Simulation summary

Formula & Space group & Case & Functional & Remark & Result \\
\hline
hexagonal germanium dioxide & - & Al$_\text{Ge}$-Y$_\text{Ge}$ pair, in its lowest form at each charge & HSEsol & not checked against measurements & lowest principal elastic dipole moment at charge 0 (positive sign: defect expands the lattice) -11.6 eV; intermediate eigenvalue of the elastic dipole tensor in charge state 0 (positive for lattice expansion) 7.0 eV; P$_1$ in the 0 charge state (elastic dipole principal values ordered P$_1$ ≥ P$_2$ ≥ P$_3$, positive for dilatation of the crystal) 11.3 eV \\
rhombohedral perovskite lanthanum aluminate & - & Mg$_\text{Al}$-H$_\text{i}$ pair, in its lowest form at each charge & hybrid DFT (HSE06) & rough, as the host's stress is far from linear; not checked against measurements & lowest principal elastic dipole moment at charge 0 (positive sign: defect expands the lattice) 6.6 eV; intermediate eigenvalue of the elastic dipole tensor in charge state 0 (positive for lattice expansion) 12.8 eV; P$_1$ in the 0 charge state (elastic dipole principal values ordered P$_1$ ≥ P$_2$ ≥ P$_3$, positive for dilatation of the crystal) 18.3 eV \\
cubic zinc sulfide & - & Na$_\text{Zn}$-V$_\text{S}$ pair, in its lowest form at each charge & DD-r2SCAN & not checked against measurements & algebraically smallest eigenvalue of P$_{ij}$, the elastic dipole tensor, in the -1 charge state with E$_F$ at the valence-band edge (positive if the crystal expands) -9.7 eV; middle principal elastic dipole moment at charge -1, Fermi level at VBM (sign convention: positive expands the crystal) -9.7 eV; P$_1$ in the -1 charge state for E$_F$ = E$_v$ (elastic dipole principal values ordered P$_1$ ≥ P$_2$ ≥ P$_3$, positive for dilatation of the crystal) -2.8 eV \\
sinoite (disilicon dinitride oxide) & - & N$_\text{O}$-H$_\text{i}$ pair, in its lowest form at each charge & HSEsol & the pair may not be bound; not checked against measurements & algebraically smallest eigenvalue of P$_{ij}$, the elastic dipole tensor, in the -2 charge state with E$_F$ at the valence-band edge (positive if the crystal expands) 3.5 eV; middle principal elastic dipole moment at charge -2, Fermi level at VBM (sign convention: positive expands the crystal) 7.5 eV; P$_1$ in the -2 charge state for E$_F$ = E$_v$ (elastic dipole principal values ordered P$_1$ ≥ P$_2$ ≥ P$_3$, positive for dilatation of the crystal) 21.2 eV \\
monoclinic zirconia & - & La$_\text{Zr}$-Ti$_\text{Zr}$ pair, in its lowest form at each charge & DD-r2SCAN & not checked against measurements & algebraically smallest eigenvalue of P$_{ij}$, the elastic dipole tensor, in the -1 charge state with E$_F$ at the valence-band edge (positive if the crystal expands) 4.6 eV; middle principal elastic dipole moment at charge -1, Fermi level at VBM (sign convention: positive expands the crystal) 11.5 eV; P$_1$ in the -1 charge state for E$_F$ = E$_v$ (elastic dipole principal values ordered P$_1$ ≥ P$_2$ ≥ P$_3$, positive for dilatation of the crystal) 23.6 eV \\
hcp titanium & - & Ta$_\text{Ti}$-V$_\text{Ti}$ pair, in the lowest form on its migration path & DFT (r2SCAN) & a rival form or path lies close; the same calculation in PBEsol missed its lab check & lowest eigenvalue of the elastic dipole tensor (positive for lattice expansion) -5.5 eV; intermediate eigenvalue of the elastic dipole tensor (positive for lattice expansion) -4.3 eV; elastic dipole tensor, max. principal value (> 0 for expansion) -3.0 eV \\
GaN (gallium nitride) & - & Be$_\text{Ga}$-Be$_\text{Ga}$ pair, in its lowest form at each charge & hybrid DFT (HSE06) & the pair may not be bound; not checked against measurements & algebraically smallest eigenvalue of P$_{ij}$, the elastic dipole tensor, in the -2 charge state with E$_F$ at the valence-band edge (positive if the crystal expands) -18.2 eV; middle principal elastic dipole moment at charge -2, Fermi level at VBM (sign convention: positive expands the crystal) -17.8 eV; P$_1$ in the -2 charge state for E$_F$ = E$_v$ (elastic dipole principal values ordered P$_1$ ≥ P$_2$ ≥ P$_3$, positive for dilatation of the crystal) -12.8 eV \\
polar orthorhombic hafnium oxide & Pca2$_1$, no. 29 & Mg$_\text{Hf}$-Zr$_\text{Hf}$ pair, in its lowest form at each charge & hybrid DFT (HSE06) & not checked against measurements & algebraically smallest eigenvalue of P$_{ij}$, the elastic dipole tensor, in the -2 charge state with E$_F$ at the valence-band edge (positive if the crystal expands) -0.1 eV; middle principal elastic dipole moment at charge -2, Fermi level at VBM (sign convention: positive expands the crystal) 5.2 eV; P$_1$ in the -2 charge state for E$_F$ = E$_v$ (elastic dipole principal values ordered P$_1$ ≥ P$_2$ ≥ P$_3$, positive for dilatation of the crystal) 7.3 eV \\